We ran EAM (force field) on Pt5Ti [Cmmm] and found that its frequency of the lowest Γ-point optical mode (negative values denote imaginary frequencies) is 81.82 1/cm.
When HfInNiRh [F-43m] (on the lattice of HfRuRhIn) is calculated with r²SCAN, the frequency of the lowest Γ-point optical mode (negative values denote imaginary frequencies) is 110.4 1/cm.
We ran PBEsol on IrN2PtSr2 [Pmmm] and found that its frequency of the lowest Γ-point optical mode (negative values denote imaginary frequencies) is 62.59 1/cm, its λep is 0.105 and its electronic mean free path at T = 300 K is 36.12 nm.
When NbTiZn2 [P4/mmm] is calculated with r²SCAN, the frequency of the lowest Γ-point optical mode (negative values denote imaginary frequencies) is 153.0 1/cm.
We ran r²SCAN on CGa4N2O [I-42m] and found that its frequency of the lowest Γ-point optical mode (negative values denote imaginary frequencies) is 170.2 1/cm, its Tr(κL)/3 at 300 K is 50.19 W/(m·K), its lattice thermal conductivity perpendicular to the c axis at 300 K is 49.69 W/(m·K), its κph ∥ c at 300 K is 51.20 W/(m·K) and its mean phonon thermal conductivity κph at 300 K, excluding phonon-isotope scattering is 51.95 W/(m·K).
We ran HSE06 on Cr2Ti [Fd-3m] (+1% uniaxial strain along [111], other dimensions held) and found that its frequency of the lowest Γ-point optical mode (negative values denote imaginary frequencies) is 238.1 1/cm.
We ran HSE06 on Mo2Si4TaTi [Pmm2] and found that its frequency of the lowest Γ-point optical mode (negative values denote imaginary frequencies) is 85.83 1/cm.
When Au6HgPd [I4/mmm] is calculated with r²SCAN, the frequency of the lowest Γ-point optical mode (negative values denote imaginary frequencies) is 48.44 1/cm.